Calculated properties

GGA-PBEsol gives InAl5P6 [C222] (-1.5% biaxial strain in the (001) plane) a cell volume per atom of 20.9 Å³/atom.